Calculated properties

r²SCAN on HSE06 geometries gives a substitutional hafnium atom (Hf_{C}) in diamond (C) (charge state -1, S = 1/2, approximately D2d symmetry) a total carbon spin population of 0.69 electrons and a total hafnium spin population of 0.31 electrons.

PBEsol on HSE06 geometries gives S on C's site next to vanadium (V, which isn't a vacancy) on Si's site in 4H-SiC in P63mc (4H polytype, charge +1, spin 1, on the quasi-cubic site of C and the quasi-cubic site of Si, about C3v symmetry) a total carbon spin population of 0.17 electrons, a total sulfur spin population of 0.06 electrons, a total silicon spin population of 0.22 electrons and a total vanadium spin population of 1.56 electrons.